First-principles data

We ran DFT-LDA on GeSi2O6 (C222) and found that its calculated minimum direct band gap is 4.800 eV.
When Ni7Ru (Im-3m) (on the lattice of Fe7Ru) is calculated with DFT (PBEsol), the average distance from each atom to its closest neighbor is 2.465 Å and the average of the 8 shortest interatomic distances from the Ni site is 2.465 Å.